DFT results

Crystal	Symmetry	Case	Method	Remark	Result
beta-Si3N4	-	substitutional niobium impurity at the silicon site, net spin 1 μB at charge 0 and 2 μB at charge -1	DD-r2SCAN	such values missed their lab check	vertical PL energy, conduction band electron captured by the defect at q = 0 1.70 eV; vertical photoionisation energy for electron release from charge state -1 3.41 eV; Eem^vert (h⁺ capture, initial q = -1) 3.54 eV; optical ionization energy (vertical) for hole detrapping from charge 0 5.25 eV
the reaction CH2NC* → CHNC* + H* on Rh(111)	-	-	rev-vdW-DF2	-	C-H bond length in the transition state (breaking bond) 1.54 Å; transition-state imaginary-mode wavenumber with immobile slab atoms, sign dropped 790 1/cm; net atomic Bader charges summed over the adsorbate in the transition state -0.48 e; ZPE correction to the forward barrier -0.15 eV
Cu	Fm-3m	randomly placed interstitial H atoms, 5.8 per 100 lattice sites, atoms at rest, averaged over directions	LDA + Kubo-Greenwood on PBEsol geometries	not checked against measurements	residual (zero-temperature) resistivity 6.6 μΩ cm; specific residual resistivity of the defects ρ0/c 1.1 μΩ cm per % of sites
interstitial H in amorphous InGaZnO4 (cooled at 3 K/ps)	-	mean over O sites bonded to 2 In + 1 Ga	r2SCAN meta-GGA	a learned potential made the glass; not checked against measurements	energy relative to the average O site, charge +1 -0.13 eV
elementary step *Si3H8 → *SiH3SiH2SiH2 + *H on tetragonal-phase MoSi2(110) with mixed Mo/Si termination	-	-	r2SCAN+rVV10//rev-vdW-DF2	the same calculation in rev-vdW-DF2 missed its lab check; it probably has a faster way to split	ETS relative to the gas-phase reactant -2.39 eV
(31-44) twin boundary in hexagonal close-packed zirconium	-	-	r2SCAN + Landauer transport	this method missed its lab check; a lower structure may exist; may depend on the cell's size	specific resistance (resistance × area) 2.82 fΩ m²; electron reflection coefficient R (mean) 59.2 %; Landauer conductance per unit cross-sectional area 0.2101 ×10¹⁵ S/m²
the aqueous cleavage of the Si-O bond of Si(OH)3-OSiH3 (a cluster model of SiO2) by F⁻	-	no further explicit waters, etchant at 1 mol/L, associative path	PBE0-D3(BJ)/SMD//B3LYP-D4	this method missed its lab check; with so few waters the separated reactants lie too high, so the etchant seems too reactive	ΔG of the reactant complex vs. separated reactants (25 °C) -46.2 kJ mol⁻¹; relative Gibbs energy of TS1 (Si-F formation, 25 °C, separated reactants taken as zero) -21.6 kJ mol⁻¹; free energy of the adduct intermediate relative to the isolated reactants at 25 °C -49.2 kJ mol⁻¹; G_rel(TS2) at 25 °C (Si–O bond rupture, isolated reactants = 0) -11.3 kJ mol⁻¹; Gibbs free energy change from the separated reactants to the product complex at 25 °C -38.6 kJ mol⁻¹
amorphous SiO2 with a surface OH density of 4.1 nm⁻²	-	C atom (in a molecule with no bond to the surface; bonded to H, 2 C and Mo; one of 12 alike) of intact adsorbed Mo(C6H6)2, coverage 0.69 per nm²	r2SCAN on r2SCAN+rVV10 geometries	one small patch, and a learned potential made the glass; the surface is metastable, as it has a lower form	ground-state partial charge on C from Bader analysis -0.05 e; Bader charge of C with the core hole (hole charge included) -1.27 e; adsorbate Bader electron gain in the core-hole state (overstates charge transfer) 0.06; peak-to-peak variation of the initial-state carbon 1s shift among like atoms 0.16 eV
[Cr(C3H4N2)(H2O)5]³⁺ dissolved in water	-	octahedral, quartet, ligand bound by 1 ring N, protonated at ring N; ligand, in any protonation state: imidazole	ωB97M-V/SMD//B3LYP-D4 with 12 explicit outer waters	-	Σq_IAO(outer H2O) 0.90 e
Ca–Tl pair (neutral atoms, isolated)	-	lowest electronic state found, spin-unrestricted	scalar-relativistic r2SCAN	-	⟨S²⟩ at 0.3 Å 0.75; ⟨S²⟩ at 0.35 Å 0.76; ⟨S²⟩ at 0.4 Å 0.76; ⟨S²⟩ at 0.45 Å 0.76; ⟨S²⟩ at 0.5 Å 3.76; ⟨S²⟩ at 0.6 Å 8.76
gas-phase dissociative electron attachment e⁻ + NHEt → MeCH=NH + H⁻	-	parent molecule: ethylaminyl radical	B2GP-PLYP-D3(BJ)//ωB97X-D3(BJ)	not checked against measurements	minimum energy thermochemically required for the reaction at 0 K 0.57 eV
pristine Ru(0001)	-	bis(cyclopentadienyl)ruthenium adsorbed on a full inhibitor layer of bis(dimethylamino)dimethylsilane (bound by SiMe2(NMe2)2 → SiC6H17N2* + ½ H2; 1.9 per nm²), 1.57 nm² cell	transition-state theory on r2SCAN+rVV10	not checked against measurements; with estimated vibrations	kB T² d ln k_des/dT for molecular desorption at 250 °C 0.67 eV; lg(A/s⁻¹) for desorption of the undissociated molecule, T = 250 °C 16.3; log10 k_des (k_des in s⁻¹) for desorption of the intact molecule at 150 °C 8.3; log10 k_des (k_des in s⁻¹) for desorption of the intact molecule at 250 °C 9.9; log10 k_des (k_des in s⁻¹) for desorption of the intact molecule at 350 °C 10.9
amorphous gallium zinc oxide with an atomic Ga:Zn ratio of 5:1	-	Ga atom (neighbours O at 1.84, 1.84, 1.86 and 1.88 Å; nearest metal Ga at 3.01 Å; 4.28 Å from the defect) at interstitial H (charge 0; as H on metal; nearest metals Zn at 1.8 Å, Zn at 2.3 Å, Ga at 2.5 Å, Ga at 2.9 Å and Ga at 3.1 Å)	r2SCAN meta-GGA	a learned potential made the glass; this form is never the stable one in HSE06	s-projected atomic spin population (PAW sphere) 0.002 electrons; spin-up minus spin-down p occupancy of the atom's PAW sphere 0.004 electrons; d spin density integrated over the atom's PAW sphere 0.001 electrons
gaseous tantalum pentabromide (TaBr5)	-	Ta atom (bonded to 5 Br), isolated molecule	r2SCAN ΔSCF on r2SCAN+rVV10 geometries	its lab check passed, but lacked some of these elements; its calibration, in a metal, may not carry over; less sure for a transition metal in a compound	Ta 4f7/2 core ionization energy (vacuum-level reference, calibrated using one measured peak) 33.16 eV
step in which adsorbed AlI3 and adsorbed CuI react to give adsorbed AlI4 and adsorbed Cu on Al-terminated θ-CuAl2(001)	-	-	harmonic transition-state theory on optB88-vdW//rev-vdW-DF2	the same calculation in rev-vdW-DF2 missed its lab check on barriers; an adsorbate has partly split; the surface itself rearranges; further bonds break past the saddle	log10 kb (s⁻¹ per site, unit coverages) at 300 °C 6.0
an O vacancy in amorphous In-Ga-Zn oxide (In:Ga:Zn = 10:1:1)	-	177-atom sample no. 4, Fermi level at the conduction band minimum, against ½O2	HSE06 (relaxed in HSE06)	a learned potential made the glass; not checked against measurements	ΔEf of the most stable configuration among the sites, q = +2 1.15 eV; ΔEf of the most stable configuration among the sites, q = 0 2.32 eV
bare buckled-dimer Si(100)-p(2×2) surface	-	band of the rock of CH3 bonded to N (mixed with the rock of CH3 bonded to C; the lower in wavenumber of 2 such; 7 modes per cell) at the reacting site after the step Hf(NEtMe)4 → Hf(NEtMe)3* + NEtMe*, 1.2 nm² cell	r2SCAN+rVV10	the product may have lower forms	intensity-weighted ⟨ν̃_harm⟩ 1127 1/cm; harmonic wavenumber with deuterium substituted for hydrogen 940 1/cm
organosilicate glass (SiCOH) with CH3/Si = 2/3 (Si27C18O45H54 model)	-	reaction Si-CH3 + HF → Si-F + CH4 of one molecule with one Si-CH3 bond, at one 1.83 Å bond picked as typical, with the attacked Si bonded to 3 O and 1 C, and the leaving C to 3 H and 1 Si at angles of 110°, 110° and 113° to the bond	transition-state theory on r2SCAN+rVV10	not checked against measurements; the glass is a bond-switching model; no tunnelling or back reaction	pre-exponential factor including the ZPE term at 900 °C (log10 of the value in s⁻¹) 12.5
hydroxylated m-HfO2(-111) with terminal and bridging OH coverages of 2.3 and 2.3 nm⁻²	-	surface O atom (bonded to Hf, and to C of the adsorbate; level with the adsorbate-free surface's top heavy atom) beside intact adsorbed acetylacetone (enol), coverage 0.76 per nm²	r2SCAN on r2SCAN+rVV10 geometries	at best metastable, as a reacted form is lower; a bond of the surface opens	ground-state partial charge on O from Bader analysis -1.25 e; Bader charge of O with the core hole (hole charge included) -0.74 e
amorphous AlOF	-	reaction Al* + F* + SiI4(g) → AlI* + SiFI3(g) at a top Al atom (originally bonded to 4 F and 2 O), in a rebuilt form of the surface, 1.39 nm² cell	ωB97M-V//r2SCAN+rVV10	not checked against measurements; one site of one small amorphous model	energy change on ligand uptake -0.33 eV
amorphous In-Ga-Zn oxide (In:Ga:Zn = 1:1:2)	-	In atom (bonded to 5 O at 2.09 to 2.16 Å), defect-free, quenched sample 4	r2SCAN with semicore states	such values missed their lab check, which had only other elements; a learned potential made the glass	¹¹⁵In nuclear quadrupole coupling constant (C_Q) 330 MHz
pristine Mo(110)	-	full inhibitor layer of phenol (bound by phenol → C6H5O* + ½ H2), 1.54 nm² cell, 2.6 molecules per nm²	rev-vdW-DF2//r2SCAN+rVV10	r2SCAN+rVV10 missed its lab check on layers' densities and losses	average reaction energy per molecule -3.10 eV; reaction energy of putting back the most weakly held molecule -2.71 eV
pristine AlN(10-10)	-	surface Al atom (bonded to 3 N and H; 0.1 Å below the adsorbate-free surface's top heavy atom) beside reacted SiHMe3 (split into C2H7Si (on Al and N) and CH3 (on Al)), coverage 1.08 per nm²	PBEsol ΔSCF on r2SCAN+rVV10 geometries	its lab check passed, but had no case like this; its calibration, in a metal, may not carry over; other products may be lower	Al 2p3/2 core-level binding energy (CLBE, from the surface's pre-adsorption vacuum level, aligned to one measured peak) 77.85 eV
a-InGaZnO (In:Ga:Zn = 1:3:2)	-	Ga atom (bonded to 4 O; 3.00 Å from the defect) at interstitial H (charge +1; as a hydroxyl; nearest metals Zn at 2.4 Å, In at 2.4 Å, Zn at 2.5 Å, Zn at 2.7 Å and Zn at 2.7 Å)	r2SCAN meta-GGA	such values missed their lab check; a learned potential made the glass; the sign means little, as η is near 1	C_Q (e²qQ/h) of ⁷¹Ga 11.8 MHz; asymmetry parameter of the nuclear quadrupole interaction 0.99